formula  system  method  remark  log10 of the rate constant from the adsorbed state in s⁻¹ at 400 °C
amorphous SiO₂ surface with an OH density of 4.1 nm⁻²  reaction MoOF4 → MoOF3* + F* at a full inhibitor layer of (dimethylamino)trimethylsilane (bound by SiMe3(NMe2) + H* → SiC3H9* + C2H7N; 2.8 per nm²), less one molecule per cell,, cell footprint 1.45 nm², gas pressure set to 10 Pa  transition-state theory on optB88-vdW//r²SCAN+rVV10  not checked against measurements; an unconfirmed saddle; one patch of a glass that a learned potential made; the slab has a lower form; with estimated vibrations  5.8